Compound	Case	Method	Remark	Nuclear quadrupole coupling constant C_Q of ⁷¹Ga [MHz]
amorphous In-Ga-Zn oxide (In:Ga:Zn = 2:2:1)	Ga atom (bonded to 4 O at 1.83 to 1.86 Å) (the 2nd highest in coupling of 3 such), defect-free, quenched sample 8	HSE06 on r2SCAN geometries	such values missed their lab check; a learned potential made the glass	6.5